First-principles data

PBEsol gives an Au atom occupying an Ag lattice site (Au_Ag) in phi-AgIn2 (1 in 8) a ΔE_sub of -0.41 eV.
r2SCAN+SOC gives an In atom occupying a Si lattice site (In_Si) in Y2Cu3Si (space group Pmm2, orthorhombic) (1 in 4) a ΔE_sub of 0.78 eV.
r2SCAN predicts that a Re atom occupying a Mo lattice site (Re_Mo) (site 2 of 3) in NbVMo6 (space group P4/mmm, tetragonal) (1 in 24) has a DOS near EF (about ±0.4 eV) of 0.498 states/eV per atom.
HSE06 predicts that a neutral Sc-on-Zr antisite defect (Sc_Zr) in ScZrSnC (space group P-6m2, hexagonal) (32-atom cell, from the pure elements) (remark: doubtful: it includes the strain energy of another functional's geometry) has a defect formation enthalpy ΔHf of 0.24 eV.
LDA+SOC gives a sheet of Ge2SeTe (space group R3m, rhombohedral) (1 layer) a theoretical lowest direct band-gap energy E_dir of 0.986 eV.
SevenNet-0 (machine-learned potential) gives a neutral Mg vacancy (site 2 of 2) in Mg2CdZn2Se5 (space group P1) (30-atom cell, from the pure elements) a defect formation enthalpy ΔHf of 4.37 eV.
PBEsol predicts that a neutral vacant Ta site (Va_Ta) (site 4 of 5) in Zr3Ta5C8 (space group Cm, monoclinic) (48-atom cell, from the pure elements) has a defect formation enthalpy ΔHf of 6.26 eV.
PET-OMAD-S (machine-learned potential) predicts that GeSi3(001) (space group Pmmn, orthorhombic) (5.5 Å film, hydrogen-capped) (remark: doubtful: the cell's symmetry or starting geometry may have kept it from a lower structure) has a surface energy referenced to the bulk and molecular H2 of 0.493 J/m².
HSE12s gives BaAgHgGa3 (space group P63/mmc, hexagonal) a DOS near EF (about ±0.4 eV) of 0.319 states/eV per atom.
r2SCAN+D3(BJ)+SOC predicts that a neutral vacant Sn site (Va_Sn) in La4SnSbSe2 (space group P2/m, monoclinic) (32-atom cell) has a DOS near EF (about ±0.4 eV) of 0.459 states/eV per atom.
r2SCAN predicts that AgAuSn2Sb2 (space group Pca21, orthorhombic) (remark: doubtful: it includes the strain energy of another functional's geometry) has a ΔE_mix vs. Pbca AuSnSb and Pbca AgSnSb of 10.41 meV per atom.
MACE-MPA-0 (machine-learned potential) predicts that V5RuFe4 (space group P4/mmm, tetragonal) has a lowest ω_opt(Γ) (< 0 if imaginary) of 63.40 cm^-1.
r2SCAN predicts that a neutral vacant Sr site (Va_Sr) in Sr3GeO5 (space group P-43m, cubic) (36-atom cell, from the pure elements) has a defect formation enthalpy ΔHf of 7.81 eV.
HSE06 predicts that In7P5As2 (space group I-4m2, tetragonal) has a theoretical widest DOS gap near the Fermi level EF of 1.048 eV and a theoretical energy of the lowest unoccupied state relative to the highest occupied state of 1.048 eV.
AM05 gives a neutral Cr-on-Cu antisite defect (Cr_Cu) in CrPt6Cu (space group Fm-3m, cubic) (32-atom cell, from the pure elements) (remark: doubtful: it includes the strain energy of another functional's geometry) a defect formation enthalpy ΔHf of -0.75 eV.
PBEsol gives the (010) surface of RbBr2Cl (space group Cm) (5.1 Å film) an average nearest-neighbor distance of 2.643 Å and a min. internuclear distance of 2.458 Å.
GAM predicts that ScCuB(100) (space group Cmcm, orthorhombic) (3.4 Å film) has an electron work function of 3.17 eV.
HISS gives TiVO4 (space group I41md) a maximum spin magnetic moment on a single atom of 0.844 Bohr magnetons.
rVV10 predicts that a sheet of HgTeSe2 (space group C2/m) (1 layer) has a theoretical energy gap of 1.53 eV.
PBEsol gives Y4Pd2Ag(10-11) (space group R-3m, rhombohedral) (12.6 Å film) an electron work function of 3.00 eV.
PET-OMat-S (machine-learned potential) gives Co4Pd3 (space group Immm, orthorhombic) an E_f of 0.03 eV per atom.
r2SCAN+D3(BJ) predicts that N substituting for C in CsC2O2 (space group C2/m) (1 in 16) has a ΔE_sub of 2.05 eV.
PBEsol predicts that PtSe (space group P42/m, tetragonal) has a volume per atom of 19.5 Å3/atom.
r2SCAN+SOC predicts that Pd2Sn3 (space group P63/mmc) has a volume per atom of 21.5 Å3/atom.